Simulation summary

Sc2V4Ga3C3 (space group C2/c) was studied in DFT-r2SCAN, where its net magnetic moment equals 0.08 μB/atom. Within DFT-r2SCAN, BaGeSi (space group P213) is found to have an energy above hull of 46 meV/atom, a cohesive energy of 4.03 eV/atom and a density of 4.94 g/cm³.